Calculated properties

According to r2SCAN on HSE06 geometries, Al on Y's site next to Hf on Y's site in cubic Y2O3 [Ia-3] (charge 0, spin 1/2, on the Y site with 6 O at a mean 2.28 Å and the Y site with 6 O at a mean 2.28 Å, about C1 symmetry, nucleus: O with 4 Y at 2.23 to 2.31 Å, 4.09 Å from the atom with the most spin) has a net spin within the atom's Voronoi cell of 0.075 electrons.